At the r2SCAN meta-GGA level, interstitial Mg in HfZrO4 [Cmmm] shows a magnesium Bader net charge at a total defect charge of +2 of 1.73 e.
At the r2SCAN meta-GGA level, a substitutional magnesium impurity at the calcium site in CaF2 [#225] shows a magnesium Bader net charge at a total defect charge of 0 of 1.82 e and a magnesium Bader net charge at a total defect charge of -2 of 0.59 e.